molybdenum monophosphide (space group P-6m2), iron hopping between interstitial positions | optB86b-vdW on r2SCAN geometries | magnetic moment of Fe (at the transition state): 0.66 μB